DFT results

When V₄SiAs₂ [I4/mcm] is calculated with r2SCAN, the principal component of the electric field gradient at the vanadium site is 2.39 ×10²¹ V/m², the electric field gradient asymmetry η at the vanadium nucleus is 0.24, the abs(C_Q) for V is 3.00 MHz, the position of the highest-frequency peak in the vanadium NQR spectrum is 0.639 MHz, the principal component of the electric field gradient at the silicon site is 2.19 ×10²¹ V/m² and the electric field gradient asymmetry η at the silicon nucleus is 0.00. When La2NbO5 [I4/m] is calculated with r2SCAN, the single-crystal elastic constant C16 is -20.9 GPa. When RbGaPo₂ [I4/mcm] is calculated with r2SCAN+rVV10, the cell volume per atom is 35.8 Å^3/atom. We ran r2SCAN on Sr₂RhSi [Amm2] and found that its absorption cross section per particle volume (C_abs/V) for a small sphere immersed in water, 400 to 700 nm is 23 μm²/μm³ and its absorption cross section per particle volume (C_abs/V) for a small sphere immersed in water, 700 to 1350 nm is 5.3 μm²/μm³.